Computed values

Cu2CdGeTeS3 (Cm)
functional: GW (G0W0@r2SCAN)
theoretical least direct gap: 1.16 eV
theoretical band gap with spin-orbit coupling: 1.14 eV
theoretical least direct gap with spin-orbit coupling: 1.14 eV

chalcopyrite CuInTe₂, lattice parameters and atomic positions from r2SCAN+rVV10
functional: G0W0@r2SCAN
theoretical least direct gap: 0.97 eV
lab value: band gap = 0.95 eV (chalcopyrite, 298 K)

Ba2La3Ti2Nb2O15 (P-3c1)
functional: HSE06
theoretical least direct gap: 0.62 eV

NbI₃ (#15)
functional: HSE06
theoretical least direct gap: 1.10 eV